First-principles data

When Ta4Co3 in P6/mmm, hexagonal is calculated with r²SCAN, the plasma frequency is 3.47 eV, the rms Fermi velocity is 2.60 ×10⁵ m/s, the resistivity times mean free path is 12.3 ×10⁻¹⁶ Ω m², the lowest plasma frequency is 3.06 eV, the highest plasma frequency is 4.16 eV and the resistivity times mean free path along best axis is 9.30 ×10⁻¹⁶ Ω m².

When Pt2AgB2 in I4/mmm, tetragonal is calculated with r²SCAN, the plasma frequency is 5.92 eV, the rms Fermi velocity is 8.46 ×10⁵ m/s, the resistivity times mean free path is 12.5 ×10⁻¹⁶ Ω m², the lowest plasma frequency is 3.97 eV, the highest plasma frequency is 6.69 eV and the resistivity times mean free path along best axis is 9.93 ×10⁻¹⁶ Ω m².

When Ag2Nb3TeS6 in Amm2, orthorhombic is calculated with r²SCAN, the plasma frequency is 2.07 eV, the rms Fermi velocity is 3.06 ×10⁵ m/s, the resistivity times mean free path is 36.4 ×10⁻¹⁶ Ω m², the lowest plasma frequency is 1.74 eV, the highest plasma frequency is 2.22 eV and the resistivity times mean free path along best axis is 31.6 ×10⁻¹⁶ Ω m².

When Ti4V2C3S3 in C2/c, monoclinic is calculated with r²SCAN, the plasma frequency is 2.84 eV, the rms Fermi velocity is 3.12 ×10⁵ m/s, the resistivity times mean free path is 19.9 ×10⁻¹⁶ Ω m², the lowest plasma frequency is 2.04 eV, the highest plasma frequency is 3.17 eV and the resistivity times mean free path along best axis is 16.1 ×10⁻¹⁶ Ω m².

We ran r2SCAN+rVV10 on Ba2MnSbSe5 in Cmc2_1, orthorhombic and found that its plasma frequency is 0.91 eV, its rms Fermi velocity is 1.45 ×10⁵ m/s, its resistivity times mean free path is 93.3 ×10⁻¹⁶ Ω m², its lowest plasma frequency is 0.37 eV, its highest plasma frequency is 1.29 eV and its resistivity times mean free path along best axis is 48.5 ×10⁻¹⁶ Ω m².

When Ta3MnFe8 in R3m is calculated with r²SCAN, the plasma frequency is 3.12 eV, the rms Fermi velocity is 3.00 ×10⁵ m/s, the resistivity times mean free path is 15.9 ×10⁻¹⁶ Ω m², the lowest plasma frequency is 2.85 eV, the highest plasma frequency is 3.25 eV and the resistivity times mean free path along best axis is 14.6 ×10⁻¹⁶ Ω m².

We ran r²SCAN on RhCuZn2 in Fm-3m, cubic and found that its plasma frequency is 7.13 eV, its rms Fermi velocity is 8.03 ×10⁵ m/s and its resistivity times mean free path is 8.50 ×10⁻¹⁶ Ω m².

When LuScCoSi2 in C2/m, monoclinic is calculated with r²SCAN, the plasma frequency is 1.98 eV, the rms Fermi velocity is 2.41 ×10⁵ m/s, the resistivity times mean free path is 33.6 ×10⁻¹⁶ Ω m², the lowest plasma frequency is 1.24 eV, the highest plasma frequency is 2.28 eV and the resistivity times mean free path along best axis is 25.8 ×10⁻¹⁶ Ω m².

When YRuGa2 in Pnma is calculated with r²SCAN, the plasma frequency is 1.83 eV, the rms Fermi velocity is 2.59 ×10⁵ m/s, the resistivity times mean free path is 42.3 ×10⁻¹⁶ Ω m², the lowest plasma frequency is 1.20 eV, the highest plasma frequency is 2.66 eV and the resistivity times mean free path along best axis is 20.8 ×10⁻¹⁶ Ω m².

We ran r²SCAN on In3Ga9Sn2 in Immm, orthorhombic and found that its plasma frequency is 5.98 eV, its rms Fermi velocity is 9.19 ×10⁵ m/s, its resistivity times mean free path is 13.4 ×10⁻¹⁶ Ω m², its lowest plasma frequency is 4.88 eV, its highest plasma frequency is 6.59 eV and its resistivity times mean free path along best axis is 11.3 ×10⁻¹⁶ Ω m².

We ran r²SCAN on Zr2TiPd in P4/mmm and found that its plasma frequency is 2.98 eV, its rms Fermi velocity is 2.87 ×10⁵ m/s, its resistivity times mean free path is 17.6 ×10⁻¹⁶ Ω m², its lowest plasma frequency is 2.91 eV, its highest plasma frequency is 3.01 eV and its resistivity times mean free path along best axis is 16.8 ×10⁻¹⁶ Ω m².

When Ca4Pd3 in C2/m, monoclinic is calculated with r²SCAN, the plasma frequency is 3.87 eV, the rms Fermi velocity is 5.46 ×10⁵ m/s, the resistivity times mean free path is 19.0 ×10⁻¹⁶ Ω m², the lowest plasma frequency is 3.30 eV, the highest plasma frequency is 4.61 eV and the resistivity times mean free path along best axis is 13.5 ×10⁻¹⁶ Ω m².

We ran r²SCAN on TaNbPdPt in P4mm, tetragonal and found that its plasma frequency is 4.86 eV, its rms Fermi velocity is 5.24 ×10⁵ m/s, its resistivity times mean free path is 11.7 ×10⁻¹⁶ Ω m², its lowest plasma frequency is 3.94 eV, its highest plasma frequency is 5.25 eV and its resistivity times mean free path along best axis is 9.97 ×10⁻¹⁶ Ω m².

We ran r²SCAN on CaNiCuSi in R3m and found that its plasma frequency is 5.31 eV, its rms Fermi velocity is 6.97 ×10⁵ m/s, its resistivity times mean free path is 13.2 ×10⁻¹⁶ Ω m², its lowest plasma frequency is 1.88 eV, its highest plasma frequency is 6.37 eV and its resistivity times mean free path along best axis is 9.40 ×10⁻¹⁶ Ω m².

We ran r²SCAN on Ba5Mg4Ga4 in I4/m and found that its plasma frequency is 2.14 eV, its rms Fermi velocity is 2.78 ×10⁵ m/s, its resistivity times mean free path is 32.5 ×10⁻¹⁶ Ω m², its lowest plasma frequency is 1.92 eV, its highest plasma frequency is 2.52 eV and its resistivity times mean free path along best axis is 24.1 ×10⁻¹⁶ Ω m².

When CaNi4AsP2 in P4/mmm is calculated with r²SCAN, the plasma frequency is 4.55 eV, the rms Fermi velocity is 4.35 ×10⁵ m/s, the resistivity times mean free path is 10.6 ×10⁻¹⁶ Ω m², the lowest plasma frequency is 3.80 eV, the highest plasma frequency is 4.88 eV and the resistivity times mean free path along best axis is 9.39 ×10⁻¹⁶ Ω m².

When Mg3Rh2IrSn3 in P-62m is calculated with r²SCAN, the plasma frequency is 3.73 eV, the rms Fermi velocity is 4.43 ×10⁵ m/s, the resistivity times mean free path is 20.2 ×10⁻¹⁶ Ω m², the lowest plasma frequency is 3.05 eV, the highest plasma frequency is 4.02 eV and the resistivity times mean free path along best axis is 19.8 ×10⁻¹⁶ Ω m².

When LaAg4Al in Cmmm, orthorhombic is calculated with r²SCAN, the plasma frequency is 4.79 eV, the rms Fermi velocity is 6.38 ×10⁵ m/s, the resistivity times mean free path is 14.4 ×10⁻¹⁶ Ω m², the lowest plasma frequency is 4.11 eV, the highest plasma frequency is 5.22 eV and the resistivity times mean free path along best axis is 12.1 ×10⁻¹⁶ Ω m².

We ran r²SCAN on Li2Y2Ge3 in Cmcm and found that its plasma frequency is 2.24 eV, its rms Fermi velocity is 4.19 ×10⁵ m/s, its resistivity times mean free path is 44.4 ×10⁻¹⁶ Ω m², its lowest plasma frequency is 1.42 eV, its highest plasma frequency is 2.62 eV and its resistivity times mean free path along best axis is 32.5 ×10⁻¹⁶ Ω m².

We ran r2SCAN+rVV10 on Rb3Na2US6 in C2/m, monoclinic and found that its plasma frequency is 0.79 eV, its rms Fermi velocity is 0.86 ×10⁵ m/s, its resistivity times mean free path is 75.2 ×10⁻¹⁶ Ω m², its lowest plasma frequency is 0.71 eV, its highest plasma frequency is 0.90 eV and its resistivity times mean free path along best axis is 62.2 ×10⁻¹⁶ Ω m².

We ran r²SCAN on Ir3AuZn4 in I4/mmm, tetragonal and found that its plasma frequency is 5.78 eV, its rms Fermi velocity is 7.15 ×10⁵ m/s, its resistivity times mean free path is 12.1 ×10⁻¹⁶ Ω m², its lowest plasma frequency is 5.39 eV, its highest plasma frequency is 5.96 eV and its resistivity times mean free path along best axis is 12.0 ×10⁻¹⁶ Ω m².

When FePd8Pt2 in C2/m is calculated with r²SCAN, the plasma frequency is 4.58 eV, the rms Fermi velocity is 3.53 ×10⁵ m/s, the resistivity times mean free path is 10.8 ×10⁻¹⁶ Ω m², the lowest plasma frequency is 4.38 eV, the highest plasma frequency is 4.81 eV and the resistivity times mean free path along best axis is 9.51 ×10⁻¹⁶ Ω m².

When Ba8RhPd5 in I-4 is calculated with r²SCAN, the plasma frequency is 2.15 eV, the rms Fermi velocity is 3.03 ×10⁵ m/s, the resistivity times mean free path is 34.2 ×10⁻¹⁶ Ω m², the lowest plasma frequency is 2.11 eV, the highest plasma frequency is 2.18 eV and the resistivity times mean free path along best axis is 33.6 ×10⁻¹⁶ Ω m².

When Y3MgZn8 in R3m, rhombohedral is calculated with r²SCAN, the plasma frequency is 3.36 eV, the rms Fermi velocity is 4.49 ×10⁵ m/s, the resistivity times mean free path is 20.7 ×10⁻¹⁶ Ω m², the lowest plasma frequency is 2.61 eV, the highest plasma frequency is 3.67 eV and the resistivity times mean free path along best axis is 17.5 ×10⁻¹⁶ Ω m².